When Al-terminated CsCl-type NiAl(111) under a thin melt-quenched SiO2 layer (40×10¹⁴ atoms/cm² in the layer, 2-sample average, 128 Å² lateral cell) is calculated with r²SCAN + Boltzmann transport (remark: this method missed its lab check on pure metals; a learned potential made the layer), the 1 - p (0 for a specular surface) is 0.852 and the (ρ_film − ρ0)·t/2 for a thick film with two identical surfaces is 13.45 μΩ cm nm.
When bcc W(110) with one adsorbed Al atom per cell (114 Å² surface cell) is calculated with PBEsol + Boltzmann transport (remark: the same calculation in r2SCAN missed its lab check), the 1 - p (0 for a specular surface) is 0.311, the dρ/d(1/t) per surface in the thick-film limit, averaged over transport directions is 4.18 μΩ cm nm, the Δρ·d per surface, thick-film limit, I ∥ [001] is 5.10 μΩ cm nm, the Δρ·d per surface, thick-film limit, I ∥ [1-10] is 3.26 μΩ cm nm, the σ_diff per defect is 28.6 Å² and the defect-induced increase in the resistivity-thickness product, scaled to a defect density of 1 nm⁻² is 3.84 μΩ cm nm.
We ran r²SCAN + Boltzmann transport on fluorite CoSi2(110) with 8.3 O atoms per nm², deposited at random and annealed (mean of 2 samples, 120 Å² surface cell) (remark: this method missed its lab check on pure metals; the bare face reconstructs in this cell) and found that its 1 - p (0 for a specular surface) is 0.818, its dρ/d(1/t) per surface in the thick-film limit, averaged over transport directions is 14.19 μΩ cm nm, its Δρ·d per surface, thick-film limit, I ∥ [1-10] is 15.43 μΩ cm nm and its Δρ·d per surface, thick-film limit, I ∥ [001] is 12.94 μΩ cm nm.
We ran LAK + Boltzmann transport on Al-terminated L12 Al3Sc(100) roughened by 0.5 monolayer of its own atoms on random lattice sites (averaged over 2 configurations, surface cell area 134 Å²) (remark: the same calculation in r2SCAN missed its lab check on pure metals) and found that its 1 - p (0 for a specular surface) is 0.742 and its (ρ_film − ρ0)·t/2 for a thick film with two identical surfaces is 19.94 μΩ cm nm.
We ran LAK + Boltzmann transport on pristine Ir-terminated (100) surface of CsCl-type IrAl (p(1×1) cell) (remark: the same calculation in r2SCAN missed its lab check on pure metals) and found that its 1 - p (0 for a specular surface) is 0.004, its (ρ_film − ρ0)·t/2 for a thick film with two identical surfaces is 0.24 μΩ cm nm, its degree of diffuse electron scattering 1 - p without relaxation (0 when purely specular) is 0.002 and its dρ/d(1/t) per surface in the thick-film limit for specularity parameter p = 0 is 53.61 μΩ cm nm.
We ran LAK + Boltzmann transport on annealed Cl adlayer on CsCl-type NiAl(110), randomly deposited, areal density 4.3 atoms/nm² (averaged over 2 configurations, surface cell area 93 Å²) (remark: the same calculation in r2SCAN missed its lab check on pure metals) and found that its 1 - p (0 for a specular surface) is 0.639, its dρ/d(1/t) per surface in the thick-film limit, averaged over transport directions is 8.89 μΩ cm nm, its Δρ·d per surface, thick-film limit, I ∥ [001] is 7.01 μΩ cm nm and its Δρ·d per surface, thick-film limit, I ∥ [1-10] is 10.77 μΩ cm nm.
When Al-terminated P21/m-AuAl(001) surface, atomically flat and clean (cut with its top layer 1.02 Å above the next (Au) layer, primitive surface cell, cell with β = 92°) is calculated with PBEsol + SOC + Boltzmann transport (remark: the same calculation in r2SCAN missed its lab check on pure metals), the 1 - p (0 for a specular surface) is 0.744, the dρ/d(1/t) per surface in the thick-film limit, averaged over transport directions is 21.59 μΩ cm nm, the Δρ·d per surface, thick-film limit, I ∥ [010] is 14.96 μΩ cm nm, the Δρ·d per surface, thick-film limit, I ∥ [100] is 28.26 μΩ cm nm, the degree of diffuse electron scattering 1 - p without relaxation (0 when purely specular) is 0.731 and the dρ/d(1/t) per surface in the thick-film limit for specularity parameter p = 0 is 29.02 μΩ cm nm.
We ran r²SCAN + Boltzmann transport on Os2Al3-type Ru2Al3(110) with 7.7 O atoms per nm², deposited at random and annealed (mean of 2 samples, 155 Å² surface cell) (remark: this method missed its lab check on pure metals) and found that its 1 - p (0 for a specular surface) is 0.769, its dρ/d(1/t) per surface in the thick-film limit, averaged over transport directions is 39.17 μΩ cm nm, its Δρ·d per surface, thick-film limit, I ∥ [1-10] is 24.58 μΩ cm nm and its Δρ·d per surface, thick-film limit, I ∥ [001] is 53.75 μΩ cm nm.